PBEsol gives a neutral B vacancy in scandium manganese iron boride (ScMnFeB2) [I-4m2, no. 119] (25-atom supercell) a maximum change in position of a host atom of 0.339 angstrom. r²SCAN predicts that a neutral H interstitial in TaNbN [P-3m1] (24-atom cell) has a maximum change in position of a host atom of 0.034 angstrom. r²SCAN predicts that the neutral N interstitial in lanthanum antimonide (La3Sb) [Pm-3m, no. 221] (32-atom supercell) has a maximum change in position of a host atom of 0.024 angstrom. r²SCAN predicts that a neutral B self-interstitial in ScAl2B3N6 [Cm, no. 8] (36-atom supercell) has a maximum change in position of a host atom of 1.391 angstrom.